compound; space group; case; theory; result
rutile-type Br2Ca; P42/mnm, No. 136; -; PBEsol; "average ε_∞ 3.246; long-wavelength index of refraction (isotropic average) 1.802; extraordinary minus ordinary refractive index 0.028"
CdZn5Se3S3; R3; 1 + 1 superlattice; LDA (VWN); m_e* 0.11 m_0
Co3Pt; Pmmn, No. 59; -; PET-OMat-S (machine-learned potential); volume 12 Å^3/atom
AuIn2; P63/mmc, No. 194; -; HSE12s; electronic density of states near the Fermi level (within about 0.4 eV) 0.291 states/eV per atom